Simulation summary

r2SCAN run on Ni-Pd-Sn compound NiPd9Sn2 [No. 164] finished: largest atomic moment = 1.26 μB, magnetisation = 0.11 T, size of the spin polarisation at Fermi level = 14 %, lead of parallel spins over the best other order = 4 meV per magnetic atom
r2SCAN run on Pr-Co-Ga compound PrCoGa2 [No. 65] (remark: 4f moments left out) finished: largest atomic moment = 1.37 μB, magnetisation = 0.00 T, size of the spin polarisation at Fermi level = 0.00 %, lead of parallel spins over the best other order = -76 meV per magnetic atom
r2SCAN+U run on nickel scandium oxide NiSc2O5 [No. 2] finished: largest atomic moment = 0.95 μB, magnetisation = 0.00 T, lead of parallel spins over the best other order = -3 meV per magnetic atom
r2SCAN run on Mn2AlGe [P4/mmm] finished: largest atomic moment = 3.21 μB, magnetisation = 0.00 T, size of the spin polarisation at Fermi level = 0.00 %, lead of parallel spins over the best other order = -88 meV per magnetic atom
r2SCAN run on ScMo3Mn2Ru6Ga4 [R-3m] finished: largest atomic moment = 3.36 μB, magnetisation = 0.00 T, size of the spin polarisation at Fermi level = 0.00 %, lead of parallel spins over the best other order = -83 meV per magnetic atom
r2SCAN+rVV10 run on FeCoRhSbAs4 [No. 1] finished: largest atomic moment = 2.08 μB, magnetisation = 0.01 T, size of the spin polarisation at Fermi level = 41 %, lead of parallel spins over the best other order = -61 meV per magnetic atom
r2SCAN+rVV10 run on chromium vanadium telluride CrVTe4 [No. 10] finished: largest atomic moment = 3.07 μB, magnetisation = 0.38 T, size of the spin polarisation at Fermi level = 73 %, lead of parallel spins over the best other order = 8 meV per magnetic atom
r2SCAN run on lanthanum oxide LaO2 [No. 63] finished: largest atomic moment = 0.75 μB, magnetisation = 0.28 T, lead of parallel spins over the best other order = 15 meV per magnetic atom
r2SCAN run on Nb-V-In compound NbV2In [No. 225] finished: largest atomic moment = 2.30 μB, magnetisation = 0.00 T, lead of parallel spins over the best other order = -447.3 meV per magnetic atom
r2SCAN run on CaCoCrWSe6 [P-1] finished: largest atomic moment = 2.83 μB, magnetisation = 0.00 T, lead of parallel spins over the best other order = -12 meV per magnetic atom
r2SCAN+U run on barium nickel chloride BaNi2Cl6 [No. 60] finished: largest atomic moment = 1.69 μB, magnetisation = 0.00 T, lead of parallel spins over the best other order = -14 meV per magnetic atom
r2SCAN run on Heusler Pd2MnAl [Fm-3m] (remark: the magnetic order is undecided) finished: largest atomic moment = 4.07 μB, magnetisation = 0.88 T, size of the spin polarisation at Fermi level = 19 %, lead of parallel spins over the best other order = 1 meV per magnetic atom [measured: Pd2MnAl (phase not stated): ordered moment = 4.4 μB (for Mn, disordered, neutron diffraction)]